DFT results

compound	space group	case	functional	remark	longitudinal speed of sound in a polycrystal [km/s]	transverse speed of sound in a polycrystal [km/s]	elastic Debye temperature [K]	measured
monoclinic TaCo5	C2/m, monoclinic	-	r²SCAN	-	5.346	2.761	404.8	-
cubic CrMn2Fe	Fm-3m, cubic	-	GGA-PBEsol	doubtful: the cell is unstable against strain in DFT	6.704	3.608	542.3	-
cubic SrIn	Pm-3m, cubic	-	GGA-PBEsol	-	3.325	1.950	202.7	-
B1 GaAs	-	at the lattice parameters of GaP	PET-MAD-S 1.6 (machine-learned potential)	-	5.492	2.709	354.4	unstrained GaAs (F-43m): longitudinal speed of sound 5.24 km/s, transverse speed of sound 3.35 km/s (single crystal, 300 K, piezoelectrically active shear mode), Debye temperature 362 K (273.2 K, calorimetric)
cubic Cu3SbS4	P-43m, cubic	-	PET-MAD-S 1.6 (machine-learned potential)	-	2.714	1.634	195.1	-
cubic Cs2LiBiCl6	Fm-3m, cubic	at the lattice parameters of Cs2LiInCl6	PET-OMAD-S (machine-learned potential)	-	3.530	1.915	212.9	-
cubic ZnRh7	Fm-3m, cubic	-	r²SCAN	-	6.050	3.345	464.2	-
cubic TaMnCoAl	F-43m, cubic	-	GAM	-	6.139	3.638	510.7	-